1. bare α-MoO3(010), ligand transfer O* + SiF4 → O-SiF3* + F*, which hands F to a top Mo atom (originally bonded to 6 O), 1.29 nm² cell: ωB97M-V//r²SCAN+rVV10 (remark: not checked against measurements; the slab may be too thin) adsorption energy before reaction (negative if bound) -0.29 eV, reaction energy (from the separated reactants to the product) 0.71 eV
2. Co/Pd(111) (single adatom): transition-state theory on PBEsol (remark: the same calculation in r2SCAN+rVV10 missed its lab check on barriers) rate per path of hopping in the easiest direction (25 °C) 4.5e+09 s⁻¹, rate per path of hopping in the easiest direction (100 °C) 1.7e+10 s⁻¹, rate per path of hopping in the easiest direction (250 °C) 7.5e+10 s⁻¹
3. CH₂CCHCCH₂(ads) on PtSi(011) (b < a < c setting) with outermost Si layer: rev-vdW-DF2 shortest bond from adsorbate C to surface Si 1.89 Å, shortest bond from adsorbate C to surface Pt 2.17 Å, longest C-C bond length within the adsorbate 1.52 Å
4. decomposition of surface-bound CHCHCHCHCHC to surface-bound CHCHCCHCHC and hydrogen adatom on Co(0001): optB88-vdW//rev-vdW-DF2 (remark: the same calculation in rev-vdW-DF2 missed its lab check) activation barrier from the adsorbed reactant 0.76 eV
5. rock salt Al0.67Sc0.33N with compensating vacancies on 2.08% of the cation sites and compensating vacancies on 2.08% of the N sites, stress-free, one quasi-random Al31Sc16N47 cell: r²SCAN+rVV10 effective coordination number of Al 5.5, mean bond length of Al 2.050 Å, effective coordination number of Sc 5.8, mean bond length of Sc 2.166 Å, effective coordination number of N 5.6, mean bond length of N 2.085 Å
6. clean Si(001)-(2×1) surface, εxx = εyy = −1.5%, reaction Sb (second layer) + Si (top layer) → Sb (top layer) + Si (second layer) (direct exchange between the top two layers; the two bonded atoms swap places directly, with no adatom or vacancy to help), surface cell area 2.29 nm²: transition-state theory on RPBE//r²SCAN+rVV10 (remark: not checked against measurements) log10 of the rate constant of crossing the barrier in s⁻¹ (400 °C) 9.4, log10 of the rate constant of crossing the barrier in s⁻¹ (600 °C) 10.3, log10 of the rate constant of crossing the barrier in s⁻¹ (800 °C) 10.9, log10 of the rate constant of crossing the barrier in s⁻¹ (1000 °C) 11.2
7. o-Hf₀.₅Zr₀.₅O₂(100)/a-SiO₂ heterostructure, Hf atom (bonded to 6 O at 2.06 to 2.59 Å and 1 Si at 2.68 Å; 1.7 Å from the defect's centre; 1.2 Å into the orthorhombic Hf0.5Zr0.5O2 from the interface) at an O vacancy (charge -2; 0.3 Å into the orthorhombic Hf0.5Zr0.5O2 from the interface) in a stack: r²SCAN ΔSCF on HSE06 geometries (remark: atoms' shifts narrowly missed their lab check; one small model of the interface; the alloy is an ordered stand-in; the frozen core made Hf's shifts 21% too large in test molecules) core-level Hf 4f binding-energy shift (relative to the mean line inside the orthorhombic Hf0.5Zr0.5O2 without the defect) -1.65 eV
8. CH₃CH₂CH₃ on the Al-terminated (001) surface of θ-phase CuAl₂: detailed balance with unit sticking on rev-vdW-DF2 (remark: this method missed its lab check on binding energies) log10 of the desorption rate constant in s⁻¹ (200 °C) 12.4, log10 of the desorption rate constant in s⁻¹ (300 °C) 12.7, log10 of the desorption rate constant in s⁻¹ (400 °C) 13.0
9. electron-induced dipolar dissociation of gaseous GaCl₂(NH₃) into Cl⁻ and GaCl(NH₃)⁺: PBE0-D3(BJ)//ωB97X-D3(BJ) (remark: not checked against measurements) thermochemical threshold energy at 0 K 7.11 eV
10. reaction MoO2Br2(g) + H2O(g) → Mo(s) + 3/2 O2(g) + 2 HBr(g): rev-vdW-DF2 (remark: this method missed its lab check, putting depositions too far uphill) electronic reaction energy 7.91 eV, reaction free energy with each gas at 1 bar (200 °C) 6.78 eV, reaction free energy with each gas at 1 bar (300 °C) 6.60 eV, reaction free energy with each gas at 1 bar (400 °C) 6.41 eV
11. organosilicate glass (SiCOH) with 25% of the bridging O atoms replaced by CH₂ (Si₃₂C₁₆O₄₈H₃₂ supercell), reaction Si-O + HCl → Si-Cl + H-O of one molecule with one Si-O bond, local geometry of one 1.63 Å bond selected for low product-state energy: target Si linked to 3 O and 1 C, outgoing O to 2 Si with a bridging angle of 148°: transition-state theory on r²SCAN+rVV10 (remark: not checked against measurements; the glass is a bond-switching model; rough, as the saddle's unstable mode wasn't resolved; no tunnelling or back reaction) log10 of the prefactor in s⁻¹ (including the zero-point term, 25 °C) 10.9, log10 of the rate constant in s⁻¹ (once the molecule is beside the bond, 400 °C) -0.8, log10 of the rate per bond in s⁻¹ (in equilibrium with the gas at 1 bar, 400 °C) -6.9, log10 of the prefactor in s⁻¹ (including the zero-point term, 400 °C) 11.5, log10 of the rate constant in s⁻¹ (once the molecule is beside the bond, 900 °C) 4.6, log10 of the rate per bond in s⁻¹ (in equilibrium with the gas at 1 bar, 900 °C) -1.7
12. isolated neutral K–Ag diatomic system, for the lowest-energy unrestricted determinant found: scalar-relativistic r²SCAN (remark: spin-contaminated, so the true ground state's may differ) net number of unpaired spins (0.4 Å apart) 0.00, net number of unpaired spins (0.45 Å apart) 0.00
13. atomic F adsorbed on fluorinated β-Ga2O3(010), with 2.9 terminal F and 8.7 bridging F per nm², adsorbate loading of 0.73 per nm²: r²SCAN+rVV10 (remark: the surface is metastable, as it has a lower form; a bond of the surface opens) shortest bond from adsorbate F to surface Ga 1.91 Å
14. hexagonal ordered ZrSb₀.₅P₀.₅ (No. 194), r2SCAN lattice parameters and atomic positions: PBEsol + Boltzmann transport with a constant mean free path (remark: the same calculation in r2SCAN missed its lab check) ordinary weak-field Hall coefficient at 295 K (negative if electron-like) (field along a) -12.9 ×10⁻¹⁰ m³/C, ordinary weak-field Hall coefficient at 295 K (negative if electron-like) (field along c) -6.01 ×10⁻¹⁰ m³/C, ordinary weak-field Hall coefficient at 295 K (negative if electron-like) (averaged over directions) -10.6 ×10⁻¹⁰ m³/C
15. scission of surface-bound COH into surface-bound OH and a carbon adatom on Ni(111): optB88-vdW//rev-vdW-DF2 (remark: the same calculation in rev-vdW-DF2 missed its lab check) activation barrier from the adsorbed reactant 1.74 eV
16. hydrogen adatom on fluorine-precovered iridium (111) (3.9 × 10¹⁴ F atoms/cm²), 1.03 nm² surface supercell: rev-vdW-DF2 (remark: this method missed its lab check on clean surfaces) formation energy (against H2(g)) -0.49 eV, change in adsorption energy from the clean surface (positive if weaker) 0.01 eV
17. otherwise clean germanium (001)-(2×1) surface, reaction Cl* + H* → HCl(g) (recombinative desorption) at the two atoms of one dimer (Ge-Cl and Ge-H), surface cell area 2.56 nm²: transition-state theory on rev-vdW-DF2//r²SCAN+rVV10 (remark: r2SCAN+rVV10 missed its lab check on barriers; the products lie above the transition state) log10 of the rate constant of crossing the barrier in s⁻¹ (300 °C) 1.3, log10 of the rate constant of crossing the barrier in s⁻¹ (400 °C) 3.1, log10 of the rate constant of crossing the barrier in s⁻¹ (500 °C) 4.4
18. reaction Ru(PhEt)(chd)* → Ru(PhEt)* + chd* on Ru(0001) precovered with 1.3 PhEt per nm², 1.59 nm² cell, PhEt: ethylbenzene, chd: 1,3-cyclohexadiene: RPBE//rev-vdW-DF2 (remark: the path may rise further; any barrier to entering the layer is left out; only an estimate, as no saddle converged) energy of the transition state relative to the gas-phase reactant 2.37 eV
19. monoclinic ordered Hf₀.₅Zr₀.₅O₂ (No. 7), point defect Oᵢ, polar orthorhombic phase, Hf and Zr in alternate (001) planes, charge -1, spin 1/2, about C1 symmetry, nucleus: Hf with 8 O at 2.05 to 2.33 Å, 4.32 Å from the atom with the most spin: r²SCAN on HSE06 geometries (remark: this charge is never the stable one) net spin on the atom (in its Voronoi cell) 0.018 electrons
20. amorphous indium-zinc oxide (1:1 In:Zn), In atom (bonded to 6 O; 3.95 Å from the defect) at an O vacancy (charge 0; the missing O was bonded to 1 In and 3 Zn; nearest metals In at 1.5 Å, Zn at 1.7 Å, Zn at 2.4 Å, Zn at 2.4 Å and In at 3.4 Å): r2SCAN meta-GGA (remark: such values missed their lab check, which had only other elements; a learned potential made the glass) quadrupole coupling C_Q of ¹¹⁵In 109 MHz, field-gradient asymmetry η 0.82
21. low-density non-crystalline InGaZnO₄ (mass density 5.53 g/cm³), O atom (bonded to 2 Ga and 1 Zn; 2.96 Å from the defect) at interstitial H (charge +1; as a hydroxyl; nearest metals Zn at 2.3 Å, Ga at 2.4 Å, Zn at 2.8 Å, Zn at 2.9 Å and Zn at 3.1 Å): r2SCAN meta-GGA (remark: not checked against measurements; a learned potential made the glass; without the cell's charged background, about 0.2 eV higher per unit of positive charge; with the core hole its sign may differ) initial-state O 1s binding-energy shift (relative to its element's mean in the defect-free film) 0.41 eV, initial-state O 1s binding-energy shift (relative to the same atom without the defect) 0.03 eV
22. wurtzite AlN with Zn on 12.5% of the cation sites and Sn on 12.5% of the cation sites, stress-free, one quasi-random Al36Zn6Sn6N48 cell, single domain: DFT (PBEsol) (remark: not checked against measurements) elastic constant C11 332 GPa, elastic constant C12 128 GPa, elastic constant C13 103 GPa, elastic constant C33 322 GPa, elastic constant C44 90 GPa
23. L12 Al₃Sc(111)/L12 Al₃Sc(111) interface with 11.5 × 10¹⁴ N atoms/cm², stack order bottom → top, close-packed atomic rows parallel, both electrodes aligned: PBEsol + Landauer transport (remark: the same calculation in r2SCAN missed its lab check on sharp joins of pure metals; an idealized interface) specific resistance 2.97 fΩ m², mean electron reflection probability 61.6 %, Landauer conductance per area 0.2078 ×10¹⁵ S/m²
24. gas-phase reaction Co(CO)2(NO)(NH3) → Co(CO)2(NO) + NH3: PBE0-D3(BJ) (remark: this method missed its lab check) bond dissociation enthalpy at 298 K 95.8 kJ/mol, reaction entropy at 298 K and 1 bar 143 J/(mol K)